Computed values

Task: estimate the rev-vdW-DF2 result for CH3CHCHC on the (0001) surface of ruthenium.
Answer: shortest C–Ru bond length between adsorbate and surface 1.99 angstrom, maximum C–C bond distance in the adsorbate 1.51 angstrom and longest carbon-hydrogen bond length in the adsorbate 1.12 angstrom